Simulation summary

Calculations on Zn substituting for Cd (site 1 of 2) in Ba2Cd2Sb3 [C2/m] (1 in 8) with PBEsol (remark: doubtful: it relaxed to a cell whose proportions differ from the given one's by over 8%) yield an energy of substitution of 0.23 eV.

With PBEsol, we obtain for a slab cut parallel to the (001) plane of Y-Fe-Sn compound YFe4Sn6 (around 9 Å in thickness, indices relative to the ordered structure's axes, outermost Sn exchanged for Si) a density of states within about 0.2 eV of the Fermi energy of 0.916 states/eV per atom, a spin polarization ratio near the Fermi energy of -29.22 % and a largest atomic spin magnetic moment of 1.586 μ_B.